DFT results

Ag$_{2}$Si$_{4}$Bi$_{5}$As (P1) by DFT (r2SCAN) => formation energy 0.31 eV per atom
RhAg$_{2}$Zn$_{5}$ (I4/mmm) by DFT (PBEsol) => formation energy -0.19 eV per atom
CuPt$_{2}$NiAl$_{4}$ (Pmmm) by MS-B86bl => formation energy -0.76 eV per atom
RbAgO$_{2}$ (C2/c) by vdW-DF-C09 (remark: doubtful: it includes the strain energy of another functional's geometry) => formation energy -0.81 eV per atom
YAgAl4Ge2 (R-3m) by DFT (r2SCAN) => formation energy -0.32 eV per atom
Hf$_{5}$Ru$_{6}$Sn (Immm) by DFT (PBEsol) => formation energy -0.71 eV per atom
NbSe$_{2}$Br$_{2}$ (C2/m), nanosheet, 1L by r²SCAN+D3(BJ)-ATM => formation energy -0.96 eV per atom
In$_{3}$GaSe$_{4}$ (P3m1) by PET-OMat-S+D3(BJ) (machine-learned potential) => formation energy -0.49 eV per atom
Ag$_{2}$Ga$_{2}$STe$_{3}$ (C2) by WC (remark: doubtful: it includes the strain energy of another functional's geometry) => formation energy -0.26 eV per atom
Co$_{2}$V$_{2}$O$_{7}$ (C2/m) by r²SCAN+rVV10 (remark: doubtful: it includes the strain energy of another functional's geometry) => formation energy -2.06 eV per atom
Ba6O5F (C2/m) by DFT (PBEsol) => formation energy -2.65 eV per atom
YPt2Al (P63/mmc) by PET-OMAD-S (machine-learned potential) => formation energy -1.15 eV per atom